DFT results

| Formula | Space group | Case | Functional | Remark | Calculated energy band gap [eV] |
|---|---|---|---|---|---|
| potassium metaniobate | Pm-3m | ε$_{biax}$ = +2.25% in the (001) plane | HSE06@PBE | doubtful: a single step from semilocal orbitals may not be sound here | 3.29 |
| ordered Ge$_{0.5}$Si$_{2.5}$N$_4$ | Pm | -2% [100] uniaxial strain | HSE06@PBE | - | 5.37 |